DFT results

Calculations on AgYTe2 in R3m with r²SCAN yield a minimum optical phonon frequency ω_min at the Γ point (imaginary modes negative) of 19.70 1/cm.